crystal, symmetry, system, theory, remark, result
MoSSe, P-3m1, "sheet, 4 layers", PBE+D3(BJ), -, mean nearest-neighbour distance 2.446 Å; geometric thickness (center to center of the outermost atoms) 22.02 Å; average interlayer spacing 6.277 Å
HfZrTiN3, "P3m1, #156", -, vdW-DF-C09, -, density of electronic states g(E) within roughly 0.4 eV on either side of the Fermi level 0.342 states/eV per atom
(100)-oriented YRu2Si2 surface, "I4/mmm, #139", 6.2 Å film, PBE, doubtful: it includes the strain energy of another functional's geometry, surface energy per unit area 2.17 J m-2
ThCu2Si2, I4/mmm, -, r2SCAN+D3(BJ), -, density of electronic states g(E) within roughly 0.4 eV on either side of the Fermi level 0.262 states/eV per atom